First-principles data

## BaSrTiSnO6 (#47)
MACE-MPA-0 (machine-learned potential) results
remark: doubtful: the cell and its end members may not have kept one structure
alloy formation enthalpy from the P4/mmm parent compounds Ba2TiSnO6 and Sr2TiSnO6: 2.779 meV per atom